DFT results

compound, space group, case, method, result
BeCdO2, I-42d, under an applied pressure of 12 GPa, PBEsol+D3(BJ)-ATM, minimum optical phonon frequency ω_min at the Γ point (imaginary modes negative) 120.4 cm-1; ε_∞ (isotropic average) 4.693; zero-frequency electronic refractive index (directional average) 2.166; refractive index difference n_e − n_o 0.002
NbCo2, Immm, -, PET-OMat-S (machine-learned potential), minimum optical phonon frequency ω_min at the Γ point (imaginary modes negative) 145.0 cm-1
BaPt2Ga2, I4/mmm, -, SevenNet-0 (machine-learned potential), minimum optical phonon frequency ω_min at the Γ point (imaginary modes negative) 61.10 cm-1
Ti2V, Cmcm, -, MACE-MPA-0 (machine-learned potential), minimum optical phonon frequency ω_min at the Γ point (imaginary modes negative) 12.71 cm-1